Crystal & Space group & System & Method & Remark & Result \\
\hline
Mg2CoAl & P63/mmc & - & LDA & - & density of states within about 0.2 eV of the Fermi energy 0.763 states/eV per atom \\
BaPd2Ga & Pmmn & - & TM & - & density of states within about 0.2 eV of the Fermi energy 0.377 states/eV per atom \\
InAl2N2As & P3m1 & - & AM05 & - & density of states within about 0.2 eV of the Fermi energy 0.110 states/eV per atom \\
NbAg & P4/mmm & - & LDA & - & density of states within about 0.2 eV of the Fermi energy 0.929 states/eV per atom; mean carrier speed at the Fermi energy 5.379 10⁵ m/s \\
Ta8Ge & I4/mmm & - & OFR2 & - & density of states within about 0.2 eV of the Fermi energy 0.870 states/eV per atom \\
Mn3Fe2Co2 & Fmmm & - & PBEsol & - & density of states within about 0.2 eV of the Fermi energy 1.599 states/eV per atom; electron spin polarization in an energy window around EF 9.25 %; maximum spin magnetic moment on a single atom 2.248 μ_B \\
infinite-layer LaNiO2 & - & - & PBEsol+U & - & density of states within about 0.2 eV of the Fermi energy 0.108 states/eV per atom; electron spin polarization in an energy window around EF 51.79 %; maximum spin magnetic moment on a single atom 0.953 μ_B \\
HfTi2Cr2N5 & R3m & -2.4% biaxial strain in the (10-10) plane & PBEsol & - & density of states within about 0.2 eV of the Fermi energy 0.349 states/eV per atom; electron spin polarization in an energy window around EF -13.60 %; maximum spin magnetic moment on a single atom 1.817 μ_B; elastic strain energy 18.47 meV/atom; average of the two in-plane principal stresses (tension taken as positive) -13.51 GPa \\
CrFeH & Pmma & +0.75% biaxial strain in the (100) plane & GAM & - & density of states within about 0.2 eV of the Fermi energy 0.846 states/eV per atom; elastic strain energy 1.034 meV/atom; average of the two in-plane principal stresses (tension taken as positive) 4.145 GPa \\
TaV7 & I4/mmm & - & HSE12s+SOC & - & density of states within about 0.2 eV of the Fermi energy 1.365 states/eV per atom \\
Hf8Ni & I4/mmm & - & PBEsol & - & density of states within about 0.2 eV of the Fermi energy 1.387 states/eV per atom \\
Cr7Ge & Pm-3 & -1% biaxial strain in the (111) plane & r2SCAN & - & density of states within about 0.2 eV of the Fermi energy 0.760 states/eV per atom; elastic strain energy 2.702 meV/atom; average of the two in-plane principal stresses (tension taken as positive) -3.730 GPa \\
HfZr2STe5 & Cm & -0.5% biaxial strain in the (001) plane & LDA & - & density of states within about 0.2 eV of the Fermi energy 0.243 states/eV per atom \\
WCo2 & C2/m & at 6 GPa & PBEsol & - & density of states within about 0.2 eV of the Fermi energy 1.075 states/eV per atom \\
PdPtSi & P4/nmm & - & PBEsol & - & density of states within about 0.2 eV of the Fermi energy 0.281 states/eV per atom \\
TaMoRuCo4Rh & Amm2 & -1.5% uniaxial strain along [100] & HSE06 & - & density of states within about 0.2 eV of the Fermi energy 0.427 states/eV per atom; elastic strain energy 3.962 meV/atom; tension-positive uniaxial stress -6.674 GPa \\
FePt2Ni & P4/mmm & +1.5% biaxial strain in the (001) plane & LDA & - & density of states within about 0.2 eV of the Fermi energy 0.940 states/eV per atom; mean carrier speed at the Fermi energy 2.997 10⁵ m/s; electron spin polarization in an energy window around EF -56.35 %; maximum spin magnetic moment on a single atom 3.081 μ_B \\
Mo2VTe6 & C2/m & - & optB88-vdW & - & density of states within about 0.2 eV of the Fermi energy 0.582 states/eV per atom; electron spin polarization in an energy window around EF 27.80 %; maximum spin magnetic moment on a single atom 1.718 μ_B \\
CuCo5 & Cmmm & - & PBEsol+SOC & - & density of states within about 0.2 eV of the Fermi energy 1.044 states/eV per atom; maximum spin magnetic moment on a single atom 1.719 μ_B; max. abs. orbital moment on a single atom 0.088 μ_B \\
CrPd2Cu6 & C2/m & - & PBEsol & - & density of states within about 0.2 eV of the Fermi energy 0.499 states/eV per atom; electron spin polarization in an energy window around EF 27.47 %; maximum spin magnetic moment on a single atom 2.923 μ_B \\
ZnGa5 & Cmmm & - & vdW-DF3-opt1 & - & density of states within about 0.2 eV of the Fermi energy 0.352 states/eV per atom \\
Sr2CoPd3Al4 & P-4m2 & - & r2SCAN & - & density of states within about 0.2 eV of the Fermi energy 0.477 states/eV per atom; electron spin polarization in an energy window around EF 4.86 %; maximum spin magnetic moment on a single atom 1.494 μ_B \\
Au6InSn & P-6m2 & - & r2SCAN & - & density of states within about 0.2 eV of the Fermi energy 0.322 states/eV per atom \\
BSe & Fm-3m & - & LAK & - & density of states within about 0.2 eV of the Fermi energy 0.243 states/eV per atom; mean carrier speed at the Fermi energy 15.59 10⁵ m/s \\
Ag4Al3 & I4mm & - & AM05 & doubtful & density of states within about 0.2 eV of the Fermi energy 0.390 states/eV per atom \\
GaB4P5 & R3m & -1.5% biaxial strain in the (0001) plane, other dimensions held & r2SCAN & - & density of states within about 0.2 eV of the Fermi energy 0.089 states/eV per atom; elastic strain energy 6.742 meV/atom; average of the two in-plane principal stresses (tension taken as positive) -5.206 GPa \\
Ag5Sn2 & P-1 & - & PBEsol & - & density of states within about 0.2 eV of the Fermi energy 0.321 states/eV per atom \\
NaAu3VTe4 & P-43m & - & r2SCAN & - & density of states within about 0.2 eV of the Fermi energy 0.318 states/eV per atom; electron spin polarization in an energy window around EF 92.26 %; maximum spin magnetic moment on a single atom 1.577 μ_B \\
Ni5Cu3 & Cmmm & - & PBEsol+SOC & - & density of states within about 0.2 eV of the Fermi energy 1.270 states/eV per atom; maximum spin magnetic moment on a single atom 0.429 μ_B; max. abs. orbital moment on a single atom 0.035 μ_B \\
Mo2SnSe6 & Cm & -2.4% biaxial strain in the (001) plane & rev-vdW-DF2 & - & density of states within about 0.2 eV of the Fermi energy 0.333 states/eV per atom; elastic strain energy 7.884 meV/atom; average of the two in-plane principal stresses (tension taken as positive) -2.257 GPa \\
RbAuF4 & P4/mmm & at 5 GPa & MS0 & - & density of states within about 0.2 eV of the Fermi energy 0.141 states/eV per atom \\
Hf2NbSe2Te4 & P3m1 & +1.5% biaxial strain in the (0001) plane & rev-vdW-DF2 & - & density of states within about 0.2 eV of the Fermi energy 0.426 states/eV per atom; elastic strain energy 4.056 meV/atom; average of the two in-plane principal stresses (tension taken as positive) 1.548 GPa \\